Simulation summary

Within DFT-PBEsol, the Ta-W-Ga compound TaW2Ga in P4/mmm (at the lattice parameters of TaV2Ga) is found to have a calculated band gap of 0.00 eV. Within RS-DDH, the strontium lead telluride SrPb5Te6 in C2/m is found to have a calculated band gap of 1.39 eV.